{"compound": "triclinic AgSeO4", "space_group": "P-1, #2", "method": "revTPSS", "remark": "doubtful: it includes the strain energy of another functional's geometry", "formation energy per atom [eV per atom]": -0.33}